DFT results

WGeAs (C2/m) / DFT (PBEsol) / atomic volume: 17 Å³ per atom
Hf3RhAu2Al3 (P-62m) / DFT (PBEsol) / atomic volume: 17 Å³ per atom
Pd2Au3Sn2 (C2/m) / DFT (r2SCAN) / atomic volume: 18 Å³ per atom
Hf4NbMoC5N (P1) / DFT (PBEsol) / atomic volume: 11 Å³ per atom
BaMgN4 (C2) / DFT (r2SCAN) / atomic volume: 15 Å³ per atom
LaSc3Co4Ge2Si2 (I4mm) / DFT (PBEsol) / atomic volume: 16 Å³ per atom
Pt5Ag (P4/mmm) / DFT (PBEsol) / atomic volume: 15 Å³ per atom
Co4NiAg3 (Cmmm) / PET-OMat-S (machine-learned potential) / atomic volume: 14 Å³ per atom
Ba3SrCa2Tc2O12 (P-4) / SevenNet-0 (machine-learned potential) / atomic volume: 15 Å³ per atom
K5HBr4 (I4/mmm) / DFT (PBEsol) / atomic volume: 34 Å³ per atom
Hf5TiMo2C4N4 (C2) / DFT (PBEsol) / atomic volume: 11 Å³ per atom
ZrOsFeSn (P-43m) / r²SCAN+rVV10 / atomic volume: 16 Å³ per atom
MgLa2NbO6 (R-3) / DFT (r2SCAN) / atomic volume: 13 Å³ per atom
sodium borohydride (NaBH4) (P4_2/nmc) / hybrid DFT (HSE06) / atomic volume: 9 Å³ per atom
Cu4In2Al2S6TeSe (P1) / PET-OMat-S (machine-learned potential) / atomic volume: 22 Å³ per atom
CuAgMnSiS4 (I-4) / hybrid DFT (HSE06) / atomic volume: 20 Å³ per atom
GaAl3As2Sb2 (P3m1) / PET-OMAD-S (machine-learned potential) / atomic volume: 26 Å³ per atom
Au3InBi (P3m1) / SevenNet-l3i5 (machine-learned potential) / atomic volume: 24 Å³ per atom
AgCd2AlS4 (I-42m) / DFT (r2SCAN) / atomic volume: 23 Å³ per atom
YScPd2 (Immm) / HSE12s / atomic volume: 20 Å³ per atom
BaAuSbSe3 (P2_1/m) / DFT (PBEsol) / atomic volume: 27 Å³ per atom
MoWFe6Si4 (I4/mmm) / DFT (PBEsol) / atomic volume: 11 Å³ per atom
Cs2AgAs (Cmcm) / hybrid DFT (HSE06) / atomic volume: 38 Å³ per atom
Cs6TeSO8F2 (F-43m) / hybrid DFT (HSE06) / atomic volume: 25 Å³ per atom